Computed values

r²SCAN predicts that Mo3P2 [Pnma] has an energy of formation of -0.53 eV per atom. r²SCAN predicts that CaMg₃Ge₂ [#12] has an energy of formation of -0.38 eV per atom. r²SCAN predicts that Nb₇Ir₆ [#166] has an energy of formation of -0.54 eV per atom. r²SCAN gives Ca₄CuAl₃ [#25] an energy of formation of -0.20 eV per atom. r²SCAN predicts that NaBeVO₄ [#82] has an energy of formation of -2.62 eV per atom. r2SCAN+rVV10 predicts that LiSnSbCl₆ [#149] has an energy of formation of -1.31 eV per atom. r²SCAN predicts that LaBi2O4Se [P4/mmm] has an energy of formation of -1.85 eV per atom. r²SCAN gives MoCr₂Si [#40] an energy of formation of -0.17 eV per atom. r²SCAN gives Mg6AgZn5 [Cmmm] an energy of formation of -0.09 eV per atom. r²SCAN predicts that La₄Si₃ [#220] has an energy of formation of -0.76 eV per atom. r²SCAN predicts that SrCuAu₁₁ [#12] has an energy of formation of -0.22 eV per atom. r²SCAN predicts that LiAcOBr₂ [#129] has an energy of formation of -2.65 eV per atom. r²SCAN predicts that Eu₂TlIn₃ [#156] has an energy of formation of -0.59 eV per atom. r²SCAN gives La2PtCu5 [Cmcm] an energy of formation of -0.36 eV per atom. r²SCAN gives Ta₆CrRh [#139] an energy of formation of -0.13 eV per atom. r²SCAN predicts that LaPrCu₂O₂S₂ [#99] has an energy of formation of -2.21 eV per atom. r²SCAN predicts that Fe3Ir [I4/mmm] has an energy of formation of -0.02 eV per atom. r²SCAN predicts that Ba₃Hf₂O₇ [#139] has an energy of formation of -3.52 eV per atom. r²SCAN predicts that SmCrS₃ [#62] has an energy of formation of -1.73 eV per atom. r2SCAN+rVV10 gives Ba₃GeTe₄ [#31] an energy of formation of -1.53 eV per atom. r²SCAN predicts that La₂FeNiGe₄ [#38] has an energy of formation of -0.67 eV per atom. r²SCAN gives V8Mn2Fe [C2/m] an energy of formation of -0.09 eV per atom. r²SCAN gives La₂PdAl₇ [#109] an energy of formation of -0.61 eV per atom. r²SCAN gives Na2Sr(CO3)2 [R-3] an energy of formation of -2.11 eV per atom. r²SCAN gives Na₂MnSe₃ [#12] an energy of formation of -0.99 eV per atom. r2SCAN+rVV10 gives LiAgUTe₃ [#63] an energy of formation of -0.77 eV per atom. r²SCAN predicts that Zr3TiSb2As2 [P3m1] has an energy of formation of -1.06 eV per atom. r2SCAN+rVV10 gives Sr2ZnHfSe5 [Cmc21] an energy of formation of -1.74 eV per atom. r²SCAN predicts that La₂EuPt₃Pb₃ [#38] has an energy of formation of -0.96 eV per atom. r2SCAN+rVV10 gives C₁₂H₁₆O₃S [#4] an energy of formation of -0.21 eV per atom. r2SCAN+rVV10 gives NaAgBiCl₆ [#15] an energy of formation of -1.18 eV per atom. r²SCAN predicts that Sr₃In₂Sn₄ [#12] has an energy of formation of -0.56 eV per atom.